DFT results

At the vdW-DF2 level, PH3 adsorbed on bare Re(0001) (coverage 0.95 per nm², intact) (remark: at best metastable, as a reacted form is lower in r2SCAN+rVV10) shows a shortest bond from adsorbate P to surface Re of 2.49 Å.